Simulation summary

BaSrMoO4 [I4mm] by GGA-PBEsol => density of states within about 0.4 eV of the Fermi energy 0.364 states/eV per atom
orthorhombic Pt3PdSi4 [Pmc2_1, orthorhombic] by GGA-PBE => density of states within about 0.4 eV of the Fermi energy 0.260 states/eV per atom
trigonal ordered W0.5Mo0.5N [P3m1, trigonal], neutral vacancy on the molybdenum sublattice, under +1% of biaxial strain in the (0001) plane, 36-atom cell by optB88-vdW => density of states within about 0.4 eV of the Fermi energy 0.472 states/eV per atom
D023 HfAl3 by rSCAN => density of states within about 0.4 eV of the Fermi energy 0.258 states/eV per atom
monoclinic WCrB8 [C2/m, monoclinic], neutral oxygen interstitial defect, 30-atom cell by GGA-PBEsol => density of states within about 0.4 eV of the Fermi energy 0.148 states/eV per atom
orthorhombic VCoSi [Pnma, orthorhombic] by LDA => density of states within about 0.4 eV of the Fermi energy 0.763 states/eV per atom
monoclinic ordered Hf0.25Zr0.5Ti0.25N [P2/m, monoclinic], substitutional sulfur impurity at the nitrogen site (next to 2 Hf, 1 Ti and 3 Zr), 6.25% S by r²SCAN => density of states within about 0.4 eV of the Fermi energy 0.368 states/eV per atom
Ti4Nb3Al9 [P4/mmm], neutral Nb vacancy (site 2 of 2), 32-atom cell by LAK => density of states within about 0.4 eV of the Fermi energy 0.572 states/eV per atom